Calculated properties

| Compound | Space group | Case | Functional | Remark | Result |
|---|---|---|---|---|---|
| InGaZnO4 (amorphous, low density, 5.24 g/cm³) | - | O atom (bonded to 1 In, 1 Ga and 1 Zn at 1.83 to 2.07 Å), defect-free, melt-quenched sample 7 | LAK on r²SCAN geometries | such values missed their lab check; a learned potential made the glass | ¹⁷O C_Q 5.41 MHz |
| amorphous SiO2 with 4.1 OH per nm² | - | reaction O-H* + HfCp(NMe2)3 → O-Hf(C5H5)(NMe2)2* + HNMe2 (HfCp(NMe2)3 = (cyclopentadienyl)tris(dimethylamido)hafnium) at a full inhibitor layer of benzotriazole (bound by benzotriazole + OH* → C6H4N3* + H2O; 2.1 per nm²), less one molecule per cell,, 1.45 nm² cell, gas at 10 Pa | transition-state theory on HSE06-D3(BJ)//r²SCAN+rVV10 | not checked against measurements; from a constrained structure, not a true saddle; one patch of a glass that a learned potential made; the reference layer relaxed to a lower form; the slab has a lower form; with estimated vibrations | common logarithm of the net per-site reaction rate in s⁻¹ at 150 °C, competition from other reactions ignored 4.0; common logarithm of the net per-site reaction rate in s⁻¹ at 250 °C, competition from other reactions ignored 2.7; common logarithm of the net per-site reaction rate in s⁻¹ at 350 °C, competition from other reactions ignored 1.5 |
| bare Cu(111) slab | - | HfCl4 adsorbed on a full inhibitor layer of hexanethiol (bound by HexSH → C6H13S* + ½ H2; 6.1 per nm²), less one molecule per cell,, 1.48 nm² surface unit cell, gas-phase pressure of 10 Pa | transition-state theory on optB88-vdW//r²SCAN+rVV10 | not checked against measurements; with estimated vibrations | log10(θ) at adsorption-desorption equilibrium for the intact molecule, 250 °C, reactions ignored -7.2 |
| orthorhombic Si2ON2 (disilicon dinitride oxide) | Cmc21 | Pd at the Si position, dopant-favourable growth limit, (Δμ_Pd, Δμ_Si) = (-0.25, -1.69) eV with respect to the elements | r²SCAN with HSE06 band edges | not converged with the cell's size; an unsure finite-size correction; not checked against measurements | defect formation energy of the -3 charge state for EF at the valence band edge 19.02 eV; defect formation energy of the -4 charge state for EF at the valence band edge 24.63 eV |